monoclinic Sr3PdCu [No. 11], (010) surface, film thickness 8.3 Å by PBEsol -> DOS within ~0.2 eV of E_F 0.657 states/eV per atom